Formula & Case & Method & Remark & Result \\
\hline
bond-breaking step HCOOH* → COOH* + H* on chlorine-precovered ruthenium (0001), 5.9 Cl nm⁻² & A = 1.02 nm² & r2SCAN+rVV10//rev-vdW-DF2 & the same calculation in rev-vdW-DF2 missed its lab check on clean surfaces' barriers & barrier height from the adsorbed reactant to the transition state 0.76 eV; E$_{a}$,rev (from separately adsorbed products) 1.04 eV; TS energy shift, covered minus clean surface, gas-referenced 0.69 eV \\
N(CH$_{3}$)$_{2}$ dissociation step Mo((CH$_{3}$)$_{3}$CN)2(N(CH$_{3}$)$_{2}$)2* → Mo((CH$_{3}$)$_{3}$CN)2(N(CH$_{3}$)$_{2}$)* + N(CH$_{3}$)$_{2}$* on Mo(321), NH precoverage 9.0 nm⁻² & A = 1.67 nm² & optB88-vdW//rev-vdW-DF2 & the same calculation in rev-vdW-DF2 missed its lab check on clean surfaces' barriers; the layer rearranges into a higher form than its reference, and a lower one may exist; it may split as it lands; the search may have missed a lower arrangement of the layer & barrier height from the adsorbed reactant to the transition state 0.34 eV \\
IrCl3* dissociation to IrCl2* + Cl* on CH3/Ir(111) with 7.8 CH3 species/nm² & surface cell area 1.03 nm² & RPBE//rev-vdW-DF2 & the reactant is unbound in this method, so this means little & barrier height from the adsorbed reactant to the transition state 0.53 eV \\
the reaction Rh(acac)3* → Rh(acac)2* + acac* on Rh(111) precovered with 11.4 Al per nm² & 1.57 nm² cell, acac: acetylacetonate & optB88-vdW//rev-vdW-DF2 & the same calculation in rev-vdW-DF2 missed its lab check on clean surfaces' barriers; the surface itself rearranges; the layer has a lower arrangement that the search missed; the barrier may be far too high, as the path may not begin at the reactant's lowest pose; the search may have missed a lower arrangement of the layer; the path may rise further; only an estimate, as no saddle converged; further bonds break past the saddle & barrier height from the adsorbed reactant to the transition state 3.10 eV \\